Calculated properties

Crystal & System & Functional & Remark & Segregation energy from a substitutional site in bulk Mo (negative if bound) (most stable site) [eV] \\
\hline
Ta impurity at the bcc-Mo Σ11(332)[1$\bar{1}$0] STGB & 1 solute atom per 0.93 nm² & RPBE & the same calculation in r2SCAN missed its lab check & -0.11 \\